Calculated properties

Task: estimate the PBE result for the ZrCo₆Ge₆(101̄1) surface [#191] (3.8 Å slab).
Answer: E_surf 1.41 J m-2

Task: estimate the r2SCAN result for the (11-20) surface of Sn3Ge [P3m1] (6.8 Å film, hydrogen-capped).
Answer: electron affinity (EA) 3.41 eV

Task: estimate the PBE result for cubic perovskite YAlO₃.
Answer: lattice parameter a 3.713 Å, ρ_calc 5.316 g/cc, average nearest-neighbor distance ⟨dNN⟩ 2.010 Å and average bond length from Y to its 12 closest atoms 2.626 Å
In experiments on YAlO3 (perovskite, Pnma), the density is 5.37 g/cm³ (single crystal).

Task: estimate the PBE result for In₅PAs₄ [#160].
Answer: atomic volume 29.0 Å^3/atom